DFT results

Ge(100) 2×1 with each dimer SH-capped on one atom and H-capped on the other, the SH-capped atoms all on the same side of the row, etch step (*Ge)2(*GeH)Ge(SH) + HF(g) + HF(g) → (*Ge)2(*GeH)GeF + HF(g) + H2S(g) (HF replacing SH, with a second HF as the proton's relay), at a site where one Ge atom starts bonded to S at 2.26, Ge at 2.45, Ge at 2.46, Ge at 2.50 Å, 1.28 nm² cell; rev-vdW-DF2//r2SCAN+rVV10 (remark: r2SCAN+rVV10 missed its lab check on barriers); activation barrier (from the adsorbed state): 0.70 eV; transition-state energy (relative to the separated reactants): -0.12 eV; reverse barrier (from the adsorbed products): 0.40 eV; overall barrier (largest rise from any state to a later one, desorption included): 0.98 eV